First-principles data

Formula, Symmetry, System, Theory, Remark, Result, lab value
BeZnS2(0 1 0) slab, Cm, slab thickness = 9.0 Å, HISS, -, CBM depth below vacuum 3.03 eV, -
Sr3V2O8, R-3m, "tin incorporated on the vanadium sublattice, 25% Sn doping", sX-LDA, -, calculated largest energy gap near the Fermi level 3.177 eV; net spin magnetization integrated over the cell 1 Bohr magnetons, "undoped Sr3V2O8 (rhombohedral, R-3m): optical gap = 3.85 eV (fundamental absorption boundary, optical absorption)"
La2AgCu(1 1 0) slab, Pmc21, slab thickness = 7.3 Å, BEEF-vdW, -, WF 3.86 eV, -
LaRhGa4Ge2, P4/mmm, -, BEEF-vdW, -, mean atomic volume 19.9 Å3/atom, -
Zr3TaS8, R-3m, "bismuth incorporated on the tantalum sublattice, substituted fraction x = 1/4", r2SCAN+D3(BJ), -, lattice parameter a 7.286 Å; length of lattice vector c 17.86 Å; average of the 6 shortest interatomic distances from the doping site 2.753 Å; per-atom volume change ΔV/V0 2.871 %, -
MoN, P63/mmc, "platinum incorporated on the molybdenum sublattice (site 2 of 2), substituted fraction x = 1/16", r2SCAN+SOC, -, average DOS within approximately ±0.4 eV of the Fermi level 0.400 states/eV per atom, -
Al6PAs5, C2, -, DFT-HSE06, -, calculated VBM–CBM gap 2.02 eV, -
YBiO2I2, P4mm, -, MACE-MPA-0+D3(BJ) (machine-learned potential), without LO-TO splitting, highest phonon wavenumber at q = 0 (without LO–TO splitting) 474 cm-1, -
trilayer nickelate La4Ni3O8, -, "ruthenium incorporated on the nickel sublattice (site 1 of 2), substituted fraction x = 1/6", HSE03, -, average DOS within approximately ±0.4 eV of the Fermi level 0.079 states/eV per atom; spin polarization around the Fermi energy 0.25 %; net spin magnetization integrated over the cell 6 Bohr magnetons; highest spin moment of any atom 1.261 Bohr magnetons, -
CaScCuSe3, P21/m, -, DFT-PBEsol, -, mean atomic volume 21.2 Å3/atom, -
CoPdNi3(0 1 0) slab, Cm, slab thickness = 6.4 Å, DFT-r2SCAN, -, average DOS within approximately ±0.2 eV of the Fermi level 0.924 states/eV per atom; spin polarization around the Fermi energy -73.21 %; highest spin moment of any atom 2.215 Bohr magnetons, -
TaW3S3Se5, P3m1, "neutral H interstitial, 36-atom cell", r2SCAN-L, -, average DOS within approximately ±0.4 eV of the Fermi level 0.146 states/eV per atom, -
CsTlZn2Sb2(11-20) slab, P-3m1, slab thickness = 4.5 Å, DFT (LDA), -, calculated VBM–CBM gap 1.16 eV, -
YPd4Au3, Pmma, "iron incorporated on the palladium sublattice (site 1 of 2), substituted fraction x = 1/16", DFT-r2SCAN, -, average DOS within approximately ±0.4 eV of the Fermi level 0.356 states/eV per atom; spin polarization around the Fermi energy -14.50 %; net spin magnetization integrated over the cell 3.38 Bohr magnetons; highest spin moment of any atom 3.304 Bohr magnetons, -
CrB-type TaB, -, "hafnium incorporated on the tantalum sublattice, substituted fraction x = 1/14", r2SCAN+SOC, -, average DOS within approximately ±0.4 eV of the Fermi level 0.168 states/eV per atom, -
W3MoSe6Te2, Pmm2, "iodine incorporated on the tellurium sublattice, substituted fraction x = 1/4", r2SCAN+D3(BJ), -, ΔE_sub 1.02 eV, -
Cd3Zn3S5Se, P1, -, DFT-r2SCAN, -, lattice parameter a 3.994 Å; lattice constant b 6.648 Å; length of lattice vector c 10.57 Å, -
In2GaSb3, P21, -, DFT-HSE06, -, calculated largest energy gap near the Fermi level 0.328 eV; calculated E_gap (HOMO-LUMO) 0.328 eV, -
MgNd2Ni2, P4/mbm, -, DFT-r2SCAN, -, formation energy from the elements -0.25 eV/atom, -
TiTaMnIr, F-43m, "(110) surface, 4.3 Å film", rMS-RPBEl, doubtful, WF 4.34 eV, -
BaBr2, P31m, "strontium incorporated on the barium sublattice (site 1 of 2), substituted fraction x = 1/9", DFT-HSE06, -, calculated largest energy gap near the Fermi level 4.917 eV; calculated E_gap (HOMO-LUMO) 4.917 eV, -
Cu6BiO8, Fm-3m, "neutral Bi interstitial, 30-atom cell, from the pure elements", DFT-PBEsol, -, E_form 1.02 eV, -
HfGeO4, I41/a, "W substituting for Ge, 1 in 4", optB86b-vdW, doubtful: it includes the strain energy of another functional's geometry, ΔE_sub 0.98 eV, -
Rb2CdNiF6, Fm-3m, -, DFT-PBEsol, not the ground state, ν (Hill average) 0.309; longitudinal sound velocity vl (polycrystalline) 4.785 km/s; aggregate shear-wave velocity VS 2.515 km/s; elastic Debye temperature θD 339.3 K, -
Zr5Ti3N4, Pmm2, "neutral N vacancy (site 3 of 4), 36-atom cell, from the pure elements", DFT-PBEsol, -, E_form 4.58 eV, -
La5Ru3Al2, I213, "neutral aluminum self-interstitial, 40-atom supercell, elemental reference states", vdW-DF2, doubtful: it includes the strain energy of another functional's geometry, E_form 2.85 eV, -
WRu3Ge4, R3, -, DFT-PBEsol, -, mean atomic volume 14.3 Å3/atom, -
Ti3Au4, I4/mmm, -, DFT-HSE06, -, magnetization M 0.09 μB per atom, -
YFe4Ge2, P42/mnm, -, PBEsol+DMFT, -, largest local d moment surviving at long times in the paramagnet 0.813 Bohr magnetons; largest instantaneous d-shell magnetic moment 1.950 Bohr magnetons; mass enhancement m*/m 2.130, -
Li2In2STe3, C2, "iodine incorporated on the tellurium sublattice (site 1 of 2), substituted fraction x = 1/12", DFT-HSE06, doubtful: it includes the strain energy of another functional's geometry, ΔE_sub 0.95 eV, -
MgSnIn4S8, R3m, "neutral sulfur vacancy (next to 2 In, 1 Mg and 1 Sn), supercell size: 28 atoms", DFT-r2SCAN, "doubtful: the average over energy may be far from the value at the Fermi level itself, and can even change the other way", average DOS within approximately ±0.4 eV of the Fermi level 0.035 states/eV per atom, -
α-RbN3, I4/mcm, -, evGW0@r2SCAN, -, calculated VBM–CBM gap 7.23 eV, -